HSEsol run on Lu5Ge3 [No. 193] finished: mean atomic volume = 22.5 Å³ per atom